## amorphous InGaZnO4 (cooled at 3 K/ps), Zn atom (neighbours O at 1.97, 1.99 and 2.02 Å; H at 1.66 Å; nearest metal Zn at 3.02 Å; 1.66 Å from the defect) at an O vacancy holding one H (charge -1; as H on metal; the missing O was bonded to 2 In and 2 Zn; nearest metals In at 1.7 Å, Zn at 1.9 Å, In at 2.1 Å, Zn at 2.4 Å and Ga at 3.4 Å)
r²SCAN results
remark: such values missed their lab check; a learned potential made the glass; it may ionize in a larger cell; metals trap two of the electrons, and in HSE06 such forms are almost never as stable as charge +1
QCC C_Q for Zn-67: 14.1 MHz
electric-field-gradient (EFG) asymmetry η: 0.27

## a-InGaZnO (In:Ga:Zn = 1:3:6), Zn atom (bonded to 3 O; to 4 O without the defect; 2.38 Å from the defect) at interstitial H (charge -1; as a hydroxyl; nearest metals Zn at 2.2 Å, Zn at 2.4 Å, Ga at 2.4 Å, Zn at 2.7 Å and Zn at 2.8 Å)
LAK on r2SCAN geometries results
remark: such values missed their lab check; a learned potential made the glass; metals trap two of the electrons, and in HSE06 such forms are almost never as stable as charge +1; includes a lasting rearrangement of the glass
QCC C_Q for Zn-67: 20.6 MHz

## a-InGaZnO (In:Ga:Zn = 1:2:1), Zn atom (bonded to 5 O at 1.96 to 2.33 Å), quenched structure 6, no defects
r2SCAN with semicore states results
remark: such values missed their lab check; a learned potential made the glass
QCC C_Q for Zn-67: 9.1 MHz

## a-InGaZnO (In:Ga:Zn = 10:1:1), Zn atom (bonded to 4 O; 3.63 Å from the defect) at an O vacancy (charge 0; the missing O was bonded to 3 In; nearest metals In at 2.1 Å, In at 2.2 Å, In at 2.8 Å, In at 3.6 Å and In at 3.6 Å)
LAK on r2SCAN geometries results
remark: such values missed their lab check; a learned potential made the glass; it may ionize in a larger cell; includes a lasting rearrangement of the glass
QCC C_Q for Zn-67: 26.7 MHz

## amorphous Ga-Zn-O with Ga:Zn = 1:1, Zn atom (bonded to 4 O; 3.43 Å from the defect) at an O vacancy holding one H (charge +1; as H on metal; the missing O was bonded to 2 Ga and 1 Zn; nearest metals Ga at 1.8 Å, Ga at 1.9 Å, Zn at 2.6 Å, Zn at 2.9 Å and Ga at 3.3 Å)
LAK on r2SCAN geometries results
remark: such values missed their lab check; a learned potential made the glass
QCC C_Q for Zn-67: -29.7 MHz

## a-InGaZnO (In:Ga:Zn = 2:1:3), Zn atom (bonded to 4 O; 3.03 Å from the defect) at an O vacancy holding two H (charge 0; as two H on metals; the missing O was bonded to 3 In and 1 Zn; nearest metals In at 2.0 Å, In at 2.1 Å, Zn at 2.5 Å, In at 2.6 Å and Zn at 3.2 Å)
r²SCAN results
remark: such values missed their lab check; a learned potential made the glass
QCC C_Q for Zn-67: -24.3 MHz
electric-field-gradient (EFG) asymmetry η: 0.26

## a-InGaZnO (In:Ga:Zn = 1:1:4), Zn atom (neighbours O at 1.87, 1.88 and 1.88 Å; nearest metal Zn at 2.99 Å; 2.47 Å from the defect) at an O vacancy (charge +2; the missing O was bonded to 4 Zn; nearest metals Zn at 1.9 Å, Zn at 2.0 Å, Zn at 2.2 Å, Zn at 2.5 Å and Zn at 3.4 Å)
HSE06 on r2SCAN geometries results
remark: such values missed their lab check; a learned potential made the glass; includes a lasting rearrangement of the glass
QCC C_Q for Zn-67: 56.1 MHz
electric-field-gradient (EFG) asymmetry η: 0.19

## amorphous In-Zn-O with In:Zn = 1:2, Zn atom (bonded to 4 O; 3.04 Å from the defect) at an O vacancy holding two H (charge 0; as two H on metals; the missing O was bonded to 1 In and 3 Zn; nearest metals Zn at 1.8 Å, In at 1.8 Å, Zn at 2.2 Å, Zn at 2.7 Å and In at 3.2 Å)
LAK on r2SCAN geometries results
remark: such values missed their lab check; a learned potential made the glass
QCC C_Q for Zn-67: 23.8 MHz

## amorphous In-Zn-O with In:Zn = 1:5, Zn atom (bonded to 4 O; 1.85 Å from the defect) at an O vacancy (charge +2; the missing O was bonded to 4 Zn; nearest metals Zn at 1.9 Å, Zn at 1.9 Å, Zn at 2.1 Å, Zn at 2.3 Å and Zn at 3.4 Å)
r²SCAN results
remark: such values missed their lab check; a learned potential made the glass; includes a lasting rearrangement of the glass
QCC C_Q for Zn-67: 16.3 MHz
electric-field-gradient (EFG) asymmetry η: 0.69

## amorphous In-Zn oxide (In:Zn = 1:1), Zn atom (neighbours O at 1.92, 1.95 and 1.99 Å; H at 1.62 Å; nearest metal Zn at 2.92 Å; 1.62 Å from the defect) at an O vacancy holding two H (charge 0; as two H on metals; the missing O was bonded to 3 In and 1 Zn; nearest metals Zn at 1.9 Å, In at 2.1 Å, In at 2.2 Å, In at 2.8 Å and In at 3.0 Å)
HSE06 on r2SCAN geometries results
remark: such values missed their lab check; a learned potential made the glass
QCC C_Q for Zn-67: -21.0 MHz
electric-field-gradient (EFG) asymmetry η: 0.47

## amorphous Ga-Zn oxide (Ga:Zn = 5:1), Zn atom (bonded to 4 O at 1.97 to 2.06 Å), defect-free, quenched sample 3
LAK on r2SCAN geometries results
remark: such values missed their lab check; a learned potential made the glass
QCC C_Q for Zn-67: -17.6 MHz

## amorphous Ga-Zn-O with Ga:Zn = 1:5, Zn atom (bonded to 4 O; 3.82 Å from the defect) at interstitial H (charge +1; as a hydroxyl; nearest metals Zn at 2.3 Å, Zn at 2.3 Å, Zn at 2.5 Å, Zn at 2.6 Å and Zn at 2.6 Å)
HSE06 on r2SCAN geometries results
remark: such values missed their lab check; a learned potential made the glass
QCC C_Q for Zn-67: 20.6 MHz

## amorphous In-Zn-O with In:Zn = 1:3, Zn atom (bonded to 4 O at 1.86 to 2.48 Å), quenched structure 7, no defects
r2SCAN with semicore states results
remark: such values missed their lab check; a learned potential made the glass
QCC C_Q for Zn-67: 40.9 MHz

## a-InGaZnO (In:Ga:Zn = 5:1:6), Zn atom (bonded to 5 O; to 4 O without the defect; 3.99 Å from the defect) at an O vacancy holding one H (charge +1; as H on metal; the missing O was bonded to 2 In and 1 Ga; nearest metals Ga at 1.8 Å, In at 2.5 Å, In at 2.5 Å, Zn at 3.2 Å and In at 3.6 Å)
r²SCAN results
remark: such values missed their lab check; a learned potential made the glass
QCC C_Q for Zn-67: -11.3 MHz
electric-field-gradient (EFG) asymmetry η: 0.89

## a-InGaZnO (In:Ga:Zn = 3:2:1), Zn atom (bonded to 5 O; 3.85 Å from the defect) at an O vacancy holding two H (charge +2; as one H on metal and a hydroxyl; the missing O was bonded to 2 In and 1 Ga; nearest metals In at 2.0 Å, In at 2.1 Å, Ga at 2.8 Å, Ga at 3.0 Å and Ga at 3.4 Å)
HSE06 on r2SCAN geometries results
remark: such values missed their lab check; a learned potential made the glass
QCC C_Q for Zn-67: 21.7 MHz

## amorphous Ga-Zn oxide (Ga:Zn = 2:1), Zn atom (bonded to 4 O at 1.89 to 2.03 Å), defect-free, quenched sample 5
r2SCAN with semicore states results
remark: such values missed their lab check; a learned potential made the glass
QCC C_Q for Zn-67: -22.8 MHz

## a-InGaZnO (In:Ga:Zn = 2:3:1), Zn atom (bonded to 5 O; to 4 O without the defect; 2.61 Å from the defect) at interstitial H (charge +1; as a hydroxyl; nearest metals Ga at 2.5 Å, Zn at 2.6 Å, Zn at 2.8 Å, In at 2.9 Å and In at 2.9 Å)
r²SCAN results
remark: such values missed their lab check; a learned potential made the glass
QCC C_Q for Zn-67: 21.3 MHz
electric-field-gradient (EFG) asymmetry η: 0.36

## amorphous Ga-Zn-O with Ga:Zn = 1:2, Zn atom (bonded to 5 O at 1.96 to 2.30 Å), quenched structure 3, no defects
LAK on r2SCAN geometries results
remark: such values missed their lab check; a learned potential made the glass
QCC C_Q for Zn-67: 20.4 MHz

## a-InGaZnO (In:Ga:Zn = 1:1:2), Zn atom (bonded to 4 O; 3.76 Å from the defect) at an O vacancy (charge +2; the missing O was bonded to 1 Ga and 3 Zn; nearest metals Zn at 2.1 Å, Zn at 2.3 Å, Ga at 2.9 Å, Zn at 2.9 Å and Zn at 3.4 Å)
LAK on r2SCAN geometries results
remark: such values missed their lab check; a learned potential made the glass
QCC C_Q for Zn-67: -19.0 MHz

## a-InGaZnO (In:Ga:Zn = 1:4:1), Zn atom (bonded to 5 O; 3.00 Å from the defect) at interstitial H (charge +1; as a hydroxyl; nearest metals Ga at 2.4 Å, Ga at 2.4 Å, Ga at 2.8 Å, Zn at 3.0 Å and Ga at 3.1 Å)
r²SCAN results
remark: such values missed their lab check; a learned potential made the glass; the sign means little, as η is near 1
QCC C_Q for Zn-67: -28.4 MHz
electric-field-gradient (EFG) asymmetry η: 0.97

## a-InGaZnO (In:Ga:Zn = 5:1:3), Zn atom (bonded to 4 O at 1.98 to 2.07 Å), quenched structure 5, no defects
LAK on r2SCAN geometries results
remark: such values missed their lab check; a learned potential made the glass; the sign means little, as η is near 1
QCC C_Q for Zn-67: 18.2 MHz

## amorphous In-Ga-Zn oxide (In:Ga:Zn = 2:1:2), Zn atom (bonded to 4 O; 3.55 Å from the defect) at an O vacancy (charge 0; the missing O was bonded to 3 In and 1 Zn; nearest metals In at 1.7 Å, Zn at 1.8 Å, In at 2.1 Å, In at 2.6 Å and Zn at 3.5 Å)
r²SCAN results
remark: such values missed their lab check; a learned potential made the glass
QCC C_Q for Zn-67: 16.2 MHz
electric-field-gradient (EFG) asymmetry η: 0.62